{"formula": "C16H10HgN4O2", "sg": "P-1", "case": "at 2 gigapascals", "xc": "r²SCAN+D4", "calculated smallest direct gap [eV]": 1.800}
{"formula": "Lu2NiO4", "sg": "Fmmm", "xc": "DFT-r2SCAN", "remark": "doubtful", "mean electron mass [electron masses]": 0.38}
{"formula": "C7H5P", "sg": "Pc", "case": "under uniaxial strain of +1% in the [010] direction, other dimensions fixed", "xc": "HSE06+D3", "remark": "doubtful: the cell may not be fully relaxed", "calculated smallest direct gap [eV]": 4.185, "hole mass (harmonic mean over directions) [m_e]": 2.666, "energy relative to the unstrained cell [meV/atom]": -0.080, "uniaxial stress, positive in tension [GPa]": 0.083}
{"formula": "Ru3Pt5", "sg": "Cmmm", "xc": "PET-OMat-S (machine-learned potential)", "bulk modulus [GPa]": 258}
{"formula": "TiMnTe4", "sg": "C2/m", "case": "at 2 gigapascals", "xc": "rev-vdW-DF2", "density of states within about 0.2 eV of the Fermi level [states/eV per atom]": 0.631, "spin polarisation near the Fermi level [%]": -7.78, "largest spin moment on one atom [μB]": 2.751}
{"formula": "TiTe3", "sg": "P4/mmm", "case": "in the SnTe3 lattice", "xc": "DFT (LDA)", "remark": "doubtful", "net moment [μB per atom]": 0.46}
{"formula": "AgSnSb", "sg": "P3m1", "xc": "DFT-HSE06", "density of states within about 0.2 eV of the Fermi level [states/eV per atom]": 0.379, "mean Fermi velocity [10⁵ m/s]": 12.01}
{"formula": "PbAuBiSe3", "sg": "P21/m", "xc": "TM", "density of states within about 0.4 eV of the Fermi level [states/eV per atom]": 0.237}
{"formula": "Mg3RuPd2Sn3", "sg": "P-62m", "xc": "PET-OMAD-S (machine-learned potential)", "elastic constant C44 [GPa]": 51.00, "Poisson's ratio (Hill average)": 0.317, "longitudinal speed of sound in a polycrystal [km/s]": 4.546, "transverse speed of sound in a polycrystal [km/s]": 2.356, "elastic Debye temperature [K]": 299.0}
{"formula": "Ni3PdPt4Pb4", "sg": "I4mm", "xc": "PET-OMat-S (machine-learned potential)", "elastic constant C44 [GPa]": 33.36, "Poisson's ratio (Hill average)": 0.398, "longitudinal speed of sound in a polycrystal [km/s]": 3.119, "transverse speed of sound in a polycrystal [km/s]": 1.285, "elastic Debye temperature [K]": 164.4}
{"formula": "RbLiGeF6", "sg": "P312", "case": "+3% biaxial strain in the (11-20) plane", "xc": "DFT-HSE06", "onset of strong absorption (10 per μm) [eV]": 9.418, "reflectance at 589 nm [%]": 1.984, "refractive index at 589 nm": 1.328, "extinction coefficient at 589 nm": 0.000, "refractive index at 193 nm": 1.381, "extinction coefficient at 193 nm": 0.000}
{"formula": "ordered In0.5Al0.5Cl3", "sg": "C2", "case": "under uniaxial strain of +1.5% in the [100] direction, other dimensions fixed", "xc": "rev-vdW-DF2", "median energy of the optical transitions [eV]": 8.853, "energy relative to the unstrained cell [meV/atom]": 0.518, "uniaxial stress, positive in tension [GPa]": 0.766}
{"formula": "LaZnAl2Ga", "sg": "I4mm", "xc": "r²SCAN+D3(BJ)", "remark": "doubtful: it includes the strain energy of another functional's geometry", "energy of formation [eV per atom]": -0.56}
{"formula": "CdHg3Se2Te2", "sg": "Cmm2", "xc": "TASK", "remark": "doubtful: the gap is so narrow that the bands may be inverted", "mean electron mass [electron masses]": 0.03}
{"formula": "CePtGa2", "sg": "Cmcm", "xc": "PET-OMat-S (machine-learned potential)", "lowest optical phonon at the zone centre (negative if imaginary) [cm⁻¹]": 65.15}
{"formula": "Sn5Ge2Pb3", "sg": "R3m", "xc": "MACE-MPA-0 (machine-learned potential)", "elastic constant C44 [GPa]": 7.99, "Poisson's ratio (Hill average)": 0.378, "longitudinal speed of sound in a polycrystal [km/s]": 2.674, "transverse speed of sound in a polycrystal [km/s]": 1.183, "elastic Debye temperature [K]": 121.3}